Calculations on Sc2MgAl (P4/mmm, no. 123) with r2SCAN yield an interband ε2 (3 eV) of 9.0 and an interband ε2 (5 eV) of 7.7.
With r2SCAN, we obtain for TbAuGe (P6_3mc, no. 186) an interband ε2 (0.5 eV) of 14, an interband ε2 (0.75 eV) of 12, an interband ε2 (1 eV) of 11, an interband ε2 (1.25 eV) of 13, an interband ε2 (1.5 eV) of 18 and an interband ε2 (2 eV) of 43.